formula, symmetry, case, method, computed band-gap energy [eV]
Zn2SbPO6, Cmcm, -, HSE, 4.5
AlCu₂Ag₂, "Imm2, orthorhombic", "ε = -3% along [100], all other strain components zero", SG4, 0.0